When CdSn2Se2Te (space group C2) is calculated with WC, the density of states within about 0.4 eV of the Fermi energy is 0.162 states/eV per atom. We ran PBEsol on EuCo2Al9 (space group P6/mmm) (at 10 GPa) (remark: doubtful) and found that its density of states within about 0.4 eV of the Fermi energy is 0.442 states/eV per atom and its DOS spin polarization near EF is 54.16 %.